Simulation summary

DFT-r2SCAN predicts that CSc2Sn (No. 194) has a D(EF) with spin-orbit interaction of 0.41 per eV per atom.
DFT-r2SCAN predicts that HfTaCu2Ge4 (P4mm) has a Re(ε) at 633 nm of 2.2 and an Im(ε) at 633 nm of 29.